Simulation summary

Within RPBE ΔSCF on r2SCAN+rVV10 geometries, a surface Co atom (bonded to 9 Co, and to C of the adsorbate; 0.1 Å above the adsorbate-free surface's top heavy atom; one of 3 alike) beside reacted CF2 (split into CF (on Co) and F (on Co)) on bare Co(0001) (coverage 1.19 per nm²) (remark: its lab check passed, but had no case like this; other products may be lower; about the mean of a spin-split line) is found to have a binding energy offset of the cobalt 2p3/2 photoemission peak from the substrate's own peak of -0.03 eV.